Crystal; Space group; Case; Functional; Remark; Result
NbTa6N7; #6; W incorporated on the Ta sublattice (site 2 of 3), 1 of 12 replaced; hybrid DFT (HSE06); -; density of electronic states g(E) within roughly 0.4 eV on either side of the Fermi level 0.076 states/eV per atom
Mo2Se3Te; C2/m; -; optB88-vdW; -; E_form -0.52 eV per atom
Zn3CdS3Se(010); #8; thickness t = 7.8 Å; DFT (PBEsol); -; surface energy 0.40 J/m^2
HfPdCuIn; F-43m; -; TM; -; "density of electronic states g(E) within roughly 0.2 eV on either side of the Fermi level 0.384 states/eV per atom; ⟨v_F⟩ 5.060 10⁵ m/s"
CoNi2Ga6; P-3m1; Au substituting for Ni, 1 in 8; DFT (r2SCAN); -; "unit cell dimension a 3.994 angstrom; cell parameter along the c axis 9.842 angstrom; average of the 8 shortest interatomic distances from the doping site 2.633 angstrom; atomic volume change ΔΩ/Ω_0 2.232 %"
Cu4YP2(001); #136; thickness t = 5.6 Å; DFT (PBEsol); -; density of electronic states g(E) within roughly 0.2 eV on either side of the Fermi level 0.342 states/eV per atom
half-Heusler NiHfSi; -; -; GW (G0W0 from PBEsol); -; calculated band gap E_g 1.21 eV
Ta2Zr3Ge3; #193; neutral Zr vacancy, 32-atom supercell, elemental reference states; DFT (r2SCAN); -; defect formation energy 3.07 eV
Ni3Co3ZrGe6; #157; neutral Co vacancy, 39-atom supercell, elemental reference states; hybrid DFT (HSE06); doubtful: it includes the strain energy of another functional's geometry; defect formation energy 0.77 eV
Ba2Au4Sn3Sb; C222; Ca substituting for Ba, 1 in 6; rev-vdW-DF2; -; density of electronic states g(E) within roughly 0.4 eV on either side of the Fermi level 0.418 states/eV per atom
Ru3Ta; #194; neutral Ru vacancy, periodic cell with 24 atoms; optB88-vdW; -; density of electronic states g(E) within roughly 0.4 eV on either side of the Fermi level 1.095 states/eV per atom
Sn3Au2Pt; #167; In incorporated on the Sn sublattice, 1 of 12 replaced; DFT (PBEsol); -; density of electronic states g(E) within roughly 0.4 eV on either side of the Fermi level 0.397 states/eV per atom
Ga2Cu4Au5(100); #12; thickness t = 12.8 Å; hybrid DFT (HSE06); doubtful: it includes the strain energy of another functional's geometry; surface energy 1.14 J/m^2
Ba2UCuO6; I4/m; (100) surface, 5.7 Å film; hybrid DFT (HSE06); -; electron affinity χ 2.66 eV
Rb3OI; #194; neutral Rb vacancy, 30-atom supercell, elemental reference states; hybrid DFT (HSE06); doubtful: it includes the strain energy of another functional's geometry; defect formation energy 2.10 eV
Mo3Zr3N4; #155; W incorporated on the Zr sublattice, 1 of 12 replaced; DFT (r2SCAN); -; "unit cell dimension a 5.272 angstrom; cell parameter along the c axis 15.69 angstrom; average of the 4 shortest interatomic distances from the doping site 2.180 angstrom; atomic volume change ΔΩ/Ω_0 -0.924 %"
Zr2Al3; P4/m; (110) surface, 18.7 Å film; hybrid DFT (HSE06); -; calculated band gap E_g 0.00 eV
Ni3Pt3Ti2; #47; neutral Pt antisite on the Ti site, periodic cell with 32 atoms; DFT (r2SCAN); -; "mean outward relaxation of the nearest neighbours around the defect 0.039 angstrom; largest host-atom relaxation distance 0.082 angstrom"
Al6CuAg; #225; Co incorporated on the Cu sublattice, 1 of 4 replaced; PBEsol+DMFT; -; "highest long-lived on-site d-electron moment in the paramagnetic (PM) phase 0.229 Bohr magnetons; largest instantaneous d-shell magnetic moment 1.408 Bohr magnetons"
Ni3Al2AgCu9; Cm; -; EAM (force field); -; volume 12.8 Å3/atom
Al4NiPt2; #166; -; DFT (PBEsol); -; lowest optical phonon frequency at Γ (imaginary shown as negative) 61.08 1/cm
β-cristobalite SiO2; I-42d; Fe substituting for Si, 1 in 8; WC; -; "net μ_spin per cell 4 Bohr magnetons; maximum site-projected spin moment 2.998 Bohr magnetons"
ZnCuBa2O4; #123; B incorporated on the Zn sublattice, 1 of 4 replaced; DFT (r2SCAN); -; density of electronic states g(E) within roughly 0.4 eV on either side of the Fermi level 0.160 states/eV per atom
NaBaHfNbO6; F-43m; W substituting for Nb, 1 in 4; DFT (PBEsol); doubtful; maximum site-projected spin moment 0.066 Bohr magnetons